DFT results

Within revTPSS, Pt3YSi (P4mm) is found to have an E_f of -1.05 eV/atom.
InS (P6_3/mmc) was studied in rev-vdW-DF2, where its E_f equals -0.55 eV/atom. Experimentally, InS (Pnnm) has a formation enthalpy of -33 kcal/mol (298 K).
Within r²SCAN, Sc3Ni4Ge4 (Immm) is found to have an E_f of -0.77 eV/atom.
Within r²SCAN, Ta2ZnPb3O9 (Cm) is found to have an E_f of -2.21 eV/atom.
Within r²SCAN+rVV10, TlSbF6 (R-3) is found to have an E_f of -2.50 eV/atom.
Within revTPSS, ZrNb2C3 (Immm) is found to have an E_f of -0.77 eV/atom.
Within r²SCAN, CuNbGe (Pnma) is found to have an E_f of -0.33 eV/atom.
SbSiSe (Pnna) was studied in HSE06+D3, where its E_f equals -0.18 eV/atom.